compound	space group	system	theory	remark	formation energy per atom [eV/atom]	experiment
gamma-MoC	-	-	PET-OMat-S (machine-learned potential)	-	-0.21	formation enthalpy = -8.4 kJ/mol, or -0.0435 eV/atom (simple hexagonal, 298 K)
TiSiC₂	P3m1	-	WC	doubtful: it includes the strain energy of another functional's geometry	-0.16	-
InGaSe₃	R3c	-	DFT (r2SCAN)	doubtful: it includes the strain energy of another functional's geometry	-0.55	-
PtNi2Al3	Cmmm	-	DFT (PBE)	doubtful: it includes the strain energy of another functional's geometry	-0.72	-
Nb₂Cr₂CN	P4mm	-	DFT (PBE)	doubtful: it includes the strain energy of another functional's geometry	-0.62	-
AgFeAs	P4/nmm	-	DFT (PBE)	-	0.01	-
InSbTe3	-	sheet	DFT (PBE)	-	-0.18	-
AuHO₂	Pmn2₁	-	AM05	doubtful: it includes the strain energy of another functional's geometry	-0.23	-